DFT results

a-InGaZnO4 obtained at a quenching rate of 3 K ps⁻¹, Ga atom (bonded to 5 O; 3.39 Å from the defect) at an O vacancy (charge +2; the missing O was bonded to 3 In; nearest metals In at 2.2 Å, In at 2.3 Å, In at 2.4 Å, Zn at 2.8 Å and Ga at 3.4 Å) by r²SCAN (remark: such values missed their lab check; a learned potential made the glass; includes a lasting rearrangement of the glass) → ⁷¹Ga quadrupolar coupling constant C_Q 22.0 MHz, electric field gradient asymmetry parameter 0.50